Q: What does PBEsol give for AgBaPTe$_4$ (I$\bar{4}$, tetragonal) (remark: doubtful: it relaxed to a cell whose proportions differ from the given one's by over 8%)?
A: The median optical transition energy is 2.544 eV.

Q: What does r²SCAN give for Na4AlGaF10 (C2/m) (+5.4% shear strain between [100] and [010])?
A: The median optical transition energy is 16.44 eV, the strain energy is 2.060 meV per atom and the shear stress component is 0.993 GPa.

Task: estimate the PBEsol result for AgGaO2 (Pna21) (-0.5% biaxial strain in the (100) plane).
Answer: median optical transition energy 3.861 eV, strain energy 0.365 meV per atom and mean in-plane stress (negative in compression) -0.745 GPa

Q: What does HSE06+BSE give for 4H-SnS$_2$?
A: The median optical transition energy is 5.542 eV.

Q: What does r²SCAN give for Au$_3$LiNaKP$_2$ (R3m, rhombohedral)?
A: The median optical transition energy is 1.978 eV.

Q: What does PBEsol give for HfBaN$_2$O$_8$ (P$\bar{3}$m1, trigonal)?
A: The median optical transition energy is 9.175 eV.

Q: What does PBEsol give for CuLi$_2$SbS$_4$ (Pc, monoclinic) (biaxial ε$_∥$ = -2%, (001) plane)?
A: The median optical transition energy is 4.169 eV, the strain energy is 3.446 meV per atom and the mean in-plane stress (negative in compression) is -1.221 GPa.

Q: What does PBEsol give for CaHfPb$_2$O$_6$ (calcium hafnium lead oxide) (F$\bar{4}$3m, cubic)?
A: The median optical transition energy is 5.955 eV.

Task: estimate the mTASK result for chalcopyrite CdSnAs2 (I-42d) (+1.5% biaxial strain in the (110) plane).
Answer: median optical transition energy 3.651 eV

Task: estimate the r²SCAN result for Pb$_3$S$_4$ (lead sulfide) (Pbam, orthorhombic).
Answer: median optical transition energy 3.659 eV

Q: What does SCAN+rVV10 give for Sn$_3$GeTe$_4$ (P2/c, monoclinic)?
A: The median optical transition energy is 1.248 eV.

Task: estimate the PBEsol result for thortveitite (Sc$_2$Si$_2$O$_7$) (C2/m, monoclinic) (at 10 GPa).
Answer: median optical transition energy 9.701 eV